Simulation summary

At the r2SCAN+rVV10 level, a polar Pca2_1 ZrO2(001) slab between the (110) faces of two tungsten electrodes shorted together (8 cation planes thick, bcc W strained to fit the film, abrupt single-domain model, polarization counted from cubic fluorite, with 1/2 O added and 1/2 H added for each outermost cation at its top interface, polarized away from the top interface) (remark: not checked against measurements; includes any change in the interface's reconstruction) shows an energy change from the stoichiometric interface (relative to O2 and H2 at 0 K, uncorrected) of -4.66 eV per OH added.